Computed values

At the TASK level, O_i near the a-Hf0.5Zr0.5O2/a-SiO2 interface (a-Hf0.5Zr0.5O2, 4.0 Å from interface 1, neighbours 3 Hf + 1 O at q = +2, 1 Hf + 1 Si at q = -2) (remark: one site in one model; shallow levels aren't counted; includes a wider rearrangement of the stack; a charge that is stable in HSE06 wasn't tried in r2SCAN; the defect moves or rebonds away from this site; its depth differs with its charge) shows a stable charge state q at E_F = E_V (amorphous Hf0.5Zr0.5O2) of 0.00 e and a q at E_F = E_CBM of amorphous Hf0.5Zr0.5O2 of -2 e.